InCa2KBr6 (R3), in the unit cell of KSr2InBr6 by PBEsol → total (electronic + ionic) dielectric constant 11.1
HfTaGa (Fmmm) by PBEsol → B_0 164 GPa
Nb2C (P-3m1) by SevenNet-l3i5 (machine-learned potential) → lowest Γ-point phonon frequency excluding acoustic modes (imaginary reported as negative) 162.6 cm-1
Na3CuCl4 (I-42m) by HSE06 → CBM effective mass 0.44 m0
HgCu2BrCl2I (P1), +1.6% (001) biaxial strain, out-of-plane dimension fixed by HSE06 (remark: without LO-TO splitting) → highest-frequency Γ mode without LO–TO splitting 210 cm-1
Na2SICl3Br2 (Fmm2) by DD-r2SCANH → theoretical energy gap 2.78 eV
CuNa4KO2Se (P4/mmm) by HSE06 → formation energy per atom -1.16 eV atom⁻¹
hexagonal close-packed Al by rev-vdW-DF2 → density of states within about 0.4 eV of the Fermi energy 0.429 states/eV per atom
InIr2Hf (P4/mmm) by PBEsol → density of states within about 0.2 eV of the Fermi energy 0.332 states/eV per atom, average v_F 5.974 10⁵ m/s, arithmetic mean of the Voigt and Reuss shear moduli 89.62 GPa, polycrystalline Young's modulus (Hill) 236.8 GPa, C11 301.8 GPa, C12 166.9 GPa
In2Ni3Ti (P4/mmm) by PBEsol (remark: without LO-TO splitting) → highest-frequency Γ mode without LO–TO splitting 288 cm-1
CdZn3O4 (Amm2) by r2SCAN+D3(BJ) (remark: doubtful: it includes the strain energy of another functional's geometry) → formation energy per atom -1.48 eV atom⁻¹
Cd2BeSTe2 (Cm) by PET-OMAD-S (machine-learned potential) → arithmetic mean of the Voigt and Reuss shear moduli 20.67 GPa, polycrystalline Young's modulus (Hill) 54.65 GPa, polycrystalline Poisson's ratio ν (Hill average) 0.322, v_L (polycrystal) 3.795 km/s, S-wave velocity of the polycrystalline material 1.945 km/s, Debye temperature (elastic) 217.9 K
FeSc5Se6 (P-31m) by PBEsol (remark: not the ground state) → S-wave velocity of the polycrystalline material 2.892 km/s, Debye temperature (elastic) 358.0 K
VWGe2Si2 (Cm) by HSE06 → theoretical energy gap 0.00 eV
ZnCa2Te2S (Immm) by DD-r2SCANH → theoretical lowest direct bandgap 2.709 eV
ZnSiSb2 (Pna21) by vdW-DF2 → average volume per atom 31.0 A^3/atom
FeMnNb (Imma) by PBEsol → B_0 269 GPa
AgHg2BTe4 (I-4) by PBEsol → average volume per atom 28.7 A^3/atom
RuTiK2C6 (Fm-3m) by BLYP → average volume per atom 14.8 A^3/atom
Sr2BaS3 (P-3m1) by r2SCAN → average volume per atom 29.4 A^3/atom
SnSbTe3 (P21/m) by r2SCAN+rVV10 → lowest Γ-point phonon frequency excluding acoustic modes (imaginary reported as negative) 38.75 cm-1
Sr3Ga3Ge2SbO14 (P321) by HSE06 → theoretical energy gap 5.05 eV
Rh3Ir (P4/mmm) by r2SCAN → theoretical energy gap 0.00 eV
AlInTe2 (I4/mcm) by SG4 → formation energy per atom -0.31 eV atom⁻¹